{"formula": "tetragonal Cs₂TeCl₂Br₄", "sg": "I4/mmm, #139", "xc": "DFT (PBEsol)", "electron band mass [m0]": 0.45}